Simulation summary

## Cu diffusion along the coincidence interface of Rh(111) with Al-terminated α-Al2O3(0001), matched at 3:1 surface cells, rotated by 30°, Al2O3 strained by -2.2% and -2.2%
RPBE results
remark: the same calculation in r2SCAN missed its lab check; an idealized interface; the cell's two interfaces act on each other across the thin layer
migration barrier of the pair of substitutional Cu and a vacancy on Rh sites (along [-101]): 1.37 eV
migration barrier of the pair of substitutional Cu and a vacancy on Rh sites (along [1-21]): 1.37 eV
migration barrier of the Cu interstitial or interstitialcy (along [-101]): 1.12 eV
migration barrier of the Cu interstitial or interstitialcy (along [1-21]): 1.12 eV